First-principles data

Sr3PdCu (space group P21/m), (010) surface, 8.3 Å film | LDA | electronic density of states near the Fermi level (within about 0.2 eV): 0.539 states/eV per atom
La2BiTe(11-20) surface (space group R-3m), 4.6 Å film | r2SCAN | electronic density of states near the Fermi level (within about 0.2 eV): 0.758 states/eV per atom
HfNbMn2 (space group Fm-3m), (110) surface, 8.7 Å film | HSE06 | electronic density of states near the Fermi level (within about 0.2 eV): 0.735 states/eV per atom | spin polarization near EF: -42.41 % | largest local magnetic moment (spin contribution): 3.495 μ_B
Mn3Rh, slab cut parallel to the (111) plane, about 8 Å thick, with Ir for the outermost Mn | optPBE-vdW (remark: doubtful) | electronic density of states near the Fermi level (within about 0.2 eV): 1.220 states/eV per atom
Mn2Te3(10-11) surface (space group P6_3/mcm), 8.1 Å film | PBEsol | electronic density of states near the Fermi level (within about 0.2 eV): 0.582 states/eV per atom | spin polarization near EF: -11.40 % | largest local magnetic moment (spin contribution): 3.515 μ_B
Fe6PtPdNi2(110) surface (space group P4mm), 7.5 Å film | HSE06 | electronic density of states near the Fermi level (within about 0.2 eV): 0.328 states/eV per atom | spin polarization near EF: -31.34 % | largest local magnetic moment (spin contribution): 3.507 μ_B
MgYPt4Al2, (11-20) film, about 9 Å thick (on the ordered crystal's own axes), with Cd for the outermost Mg | HISS | electronic density of states near the Fermi level (within about 0.2 eV): 0.335 states/eV per atom
HfPtZn (space group Cmcm), (100) surface, 4.3 Å film | PBEsol (remark: doubtful) | electronic density of states near the Fermi level (within about 0.2 eV): 0.709 states/eV per atom